Computed values

interstitial N at the (112)[1-10] symmetric tilt grain boundary in θ-CuAl2, one solute atom per 0.83 nm²
functional: RPBE
remark: not checked against measurements
segregation energy from an interstitial site in bulk CuAl2 (negative if bound) (most stable site): 0.01 eV